Calculated properties

the gas-phase abstraction RhH(PF3)4 + Cl → Rh(PF3)4 + HCl
functional: PW6B95-D3(BJ)//ωB97X-D3(BJ)
remark: the same calculation in ωB97M-V missed its lab check on activation energies
activation enthalpy ΔH‡ at 298 K for the doublet pathway from isolated reactants: -71.1 kJ/mol

the gas-phase insertion TiCpCl3 + SiF2 → Ti(SiClF2)CpCl2
functional: PBE0-D3(BJ)//ωB97X-D3(BJ)
remark: the same calculation in ωB97M-V missed its lab check on activation energies
activation enthalpy at 298 K relative to the separated reactants on the singlet surface: -9.8 kJ/mol

protonolysis reaction Nb(CH₃O)₅(g) + N₂H₄(g) → Nb(NH₂NH)(CH₃O)₄(g) + CH₃OH(g)
functional: ωB97M-V//ωB97X-D3(BJ)
remark: this method missed its lab check on activation energies; the saddle lies below the separated products
activation enthalpy at 298 K relative to the separated reactants on the singlet surface: 10.1 kJ/mol

gas-phase abstraction Sc(Me-amd)3 + CH3 → Sc(CH3NC(CH3)NCH2)(Me-amd)2 + CH4, Me-amd: N,N'-dimethylacetamidinate
functional: ωB97M-V//ωB97X-D3(BJ)
remark: this method missed its lab check on activation energies
activation enthalpy ΔH‡ at 298 K for the doublet pathway from isolated reactants: 25.3 kJ/mol

gas-phase protolysis MoCp2Cl2 + HCOOH → Mo(HCOO)CpCl2 + CpH
functional: PBE0-D3(BJ)//ωB97X-D3(BJ)
remark: the same calculation in ωB97M-V missed its lab check on activation energies
activation enthalpy at 298 K relative to the separated reactants on the singlet surface: 129.0 kJ/mol

the gas-phase protolysis MoOCl3 + CH3CH(CH3)OH → MoO(CH3CH(CH3)O)Cl2 + HCl
functional: PW6B95-D3(BJ)//ωB97X-D3(BJ)
remark: the same calculation in ωB97M-V missed its lab check on activation energies; the saddle lies below the separated products
activation enthalpy ΔH‡ at 298 K for the doublet pathway from isolated reactants: -20.5 kJ/mol

reaction of Al(CH₃)₂Cl with Si₂Cl₆ to form Al(SiCl₃)(CH₃)Cl and SiCl₃CH₃ in the gas phase
functional: PW6B95-D3(BJ)//ωB97X-D3(BJ)
remark: not checked against measurements
activation enthalpy at 298 K relative to the separated reactants on the singlet surface: 88.4 kJ/mol

the gas-phase protolysis B(CH3)(NH2)2 + NH3 → B(NH2)3 + CH4
functional: r²SCAN-D4//ωB97X-D3(BJ)
remark: the same calculation in ωB97M-V missed its lab check on activation energies
activation enthalpy at 298 K relative to the separated reactants on the singlet surface: 189.3 kJ/mol

ligand-exchange pathway from NbHF₄ + SiH₄ to NbH₂F₃ + SiH₃F in the gas phase
functional: r²SCAN-D4//ωB97X-D3(BJ)
remark: not checked against measurements
activation enthalpy at 298 K relative to the separated reactants on the singlet surface: 70.3 kJ/mol

gas-phase protolysis YCp3 + N2H4 → Y(NH2NH)Cp2 + CpH
functional: PW6B95-D3(BJ)//ωB97X-D3(BJ)
remark: the same calculation in ωB97M-V missed its lab check on activation energies; the saddle lies below the separated products
activation enthalpy at 298 K relative to the separated reactants on the singlet surface: 52.1 kJ/mol

gas-phase protolysis MoCp2Cl2 + CH3OH → Mo(CH3O)CpCl2 + CpH
functional: r²SCAN-D4//ωB97X-D3(BJ)
remark: the same calculation in ωB97M-V missed its lab check on activation energies; spin-contaminated
activation enthalpy at 298 K relative to the separated reactants on the singlet surface: 85.5 kJ/mol

gas-phase oxidative addition Mo(EtCp)2 + NH3 → MoH(EtCp)2(NH2)
functional: PBE0-D3(BJ)//ωB97X-D3(BJ)
remark: the same calculation in ωB97M-V missed its lab check on activation energies
ΔH‡ (298 K, triplet path, vs. separated reactants): 153.3 kJ/mol

gas-phase reaction MoOF4 + Si(OCH3)(OSiH3)3 → Mo(OSi(OSiH3)3)(CH3O)F4, second reactant: a molecular model of a methoxy group; surface modeled: silica
functional: PW6B95-D3(BJ)//ωB97X-D3(BJ) (ωB97X-V for some structures)
remark: not checked against measurements
activation enthalpy at 298 K relative to the separated reactants on the singlet surface: 43.1 kJ/mol

gas-phase ligand-exchange reaction Ni(acac)2 + SiH₂I₂ → Ni(acac)I + SiH₂IOC(CH₃)(CHC(CH₃)(O)), acac: acetylacetonate
functional: ωB97M-V//ωB97X-D3(BJ)
remark: not checked against measurements; the saddle lies below the separated products; a ground state's spin is unsure
ΔH‡ (298 K, triplet path, vs. separated reactants): 3.1 kJ/mol

protonolysis reaction Al(C₂H₅)₃(g) + CH₃SH(g) → Al(C₂H₅)₂(CH₃S)(g) + C₂H₆(g)
functional: PBE0-D3(BJ)//ωB97X-D3(BJ)
remark: the same calculation in ωB97M-V missed its lab check on activation energies
activation enthalpy at 298 K relative to the separated reactants on the singlet surface: -13.4 kJ/mol

the gas-phase ligand exchange ReCl5 + SiH(CH3)3 → ReHCl4 + SiCl(CH3)3
functional: r²SCAN-D4//ωB97X-D3(BJ)
remark: not checked against measurements; strong spin-orbit coupling is left out
ΔH‡ (298 K, triplet path, vs. separated reactants): 13.0 kJ/mol